{"compound": "tetragonal Pb4Sb2O", "space_group": "I4/mmm, #139", "method": "MACE-MPA-0 (machine-learned potential)", "E_f [eV per atom]": -0.3}
{"compound": "orthorhombic W3MoSe6Te2", "space_group": "Pmm2, #25", "method": "PBE+D3(BJ)", "E_f [eV per atom]": -0.5}
{"compound": "Ti3AlC2 MAX phase", "method": "PET-OMat-S (machine-learned potential)", "E_f [eV per atom]": -0.8}
{"compound": "rhombohedral Ga8P3NAs4", "space_group": "R3m, #160", "method": "r2SCAN meta-GGA", "E_f [eV per atom]": -0.4}
{"compound": "orthorhombic Ca2AgSn", "space_group": "Amm2, #38", "method": "DFT (PBEsol)", "E_f [eV per atom]": -0.5}
{"compound": "trigonal In4GaAlN6", "space_group": "P3m1, #156", "method": "RPBE", "remark": "doubtful: it includes the strain energy of another functional's geometry", "E_f [eV per atom]": -0.2}
{"compound": "orthorhombic TiSn2GeO8", "space_group": "Cmm2, #35", "method": "SevenNet-0 (machine-learned potential)", "E_f [eV per atom]": -2.0}
{"compound": "tetragonal Fe3PtPd2", "space_group": "P4/mmm, #123", "method": "DFT (PBE)", "E_f [eV per atom]": -0.1}
{"compound": "rhombohedral In2GaAlSb4", "space_group": "R3m, #160", "method": "DFT-LDA", "E_f [eV per atom]": -0.1}
{"compound": "rhombohedral ScInN2", "space_group": "R-3m, #166", "method": "r2SCAN meta-GGA", "remark": "doubtful: it includes the strain energy of another functional's geometry", "E_f [eV per atom]": -1.1}
{"compound": "cubic FeRu", "space_group": "Pm-3m, #221", "method": "DFT (PBEsol)", "E_f [eV per atom]": 0.2}
{"compound": "K2TaNbO6", "space_group": "P4/mmm", "method": "DFT (PBEsol)", "E_f [eV per atom]": -2.7}
{"compound": "orthorhombic Au3Ag3In2", "space_group": "Pmm2, #25", "method": "DFT (PBE)", "remark": "doubtful: it includes the strain energy of another functional's geometry", "E_f [eV per atom]": 0.0}
{"compound": "Na2VF6", "space_group": "P-31m", "method": "r2SCAN meta-GGA", "remark": "doubtful: it includes the strain energy of another functional's geometry", "E_f [eV per atom]": -3.1}
{"compound": "Ru2SnSi", "space_group": "P21", "method": "MACE-MPA-0 (machine-learned potential)", "E_f [eV per atom]": -0.3}
{"compound": "Au2ZnSnSe4", "space_group": "I-42m", "method": "PET-OMat-S (machine-learned potential)", "E_f [eV per atom]": -0.2}
{"compound": "tetragonal GdMn4Zn8", "space_group": "I4/mmm, #139", "method": "PBE+U", "E_f [eV per atom]": 0.0}
{"compound": "orthorhombic Ga4P3As", "space_group": "Amm2, #38", "method": "optB88-vdW", "E_f [eV per atom]": -0.4}
{"compound": "orthorhombic Lu6Fe2In", "space_group": "Immm, #71", "method": "DFT (PBE)", "E_f [eV per atom]": -0.2}
{"compound": "Co3Ni2Si10", "space_group": "C2/m", "method": "DFT (PBEsol)", "E_f [eV per atom]": -0.6}
{"compound": "rhombohedral Mg4Hg4S5Se3", "space_group": "R3m, #160", "method": "PET-OMat-S (machine-learned potential)", "E_f [eV per atom]": -0.7}
{"compound": "tetragonal WAs", "space_group": "I41md, #109", "method": "LAK", "remark": "doubtful: it includes the strain energy of another functional's geometry", "E_f [eV per atom]": 0.3}
{"compound": "orthorhombic Hf3Nb5N8", "space_group": "Fmm2, #42", "method": "LAK", "remark": "doubtful: it includes the strain energy of another functional's geometry", "E_f [eV per atom]": -1.4}
{"compound": "orthorhombic CdZn2Te3", "space_group": "C2221, #20", "method": "r2SCAN meta-GGA", "E_f [eV per atom]": -0.6}
{"compound": "monoclinic HfGe4SiN8", "space_group": "C2/m, #12", "method": "PET-OMat-S (machine-learned potential)", "E_f [eV per atom]": -0.3}
{"compound": "trigonal PbCdTe2", "space_group": "P3m1, #156", "method": "DFT (PBEsol)", "E_f [eV per atom]": -0.2}
{"compound": "monoclinic Ge2SSe3", "space_group": "C2, #5", "method": "revPBE", "E_f [eV per atom]": -0.3}
{"compound": "monoclinic Ga3B3As2Sb4", "space_group": "Cm, #8", "method": "PET-OMAD-S (machine-learned potential)", "E_f [eV per atom]": 0.1}
{"compound": "Ga4Sb3As", "space_group": "P-43m", "method": "DFT-LDA", "E_f [eV per atom]": -0.2}
{"compound": "tetragonal HfZrN2", "space_group": "P4/nmm, #129", "method": "DFT (PBEsol)", "remark": "doubtful: it includes the strain energy of another functional's geometry", "E_f [eV per atom]": -2.0}
{"compound": "trigonal VCrMo4N6", "space_group": "P3m1, #156", "method": "PET-OMat-S (machine-learned potential)", "E_f [eV per atom]": -0.6}
{"compound": "hexagonal WTaCo6", "space_group": "P-6m2, #187", "method": "MACE-MPA-0 (machine-learned potential)", "E_f [eV per atom]": -0.1}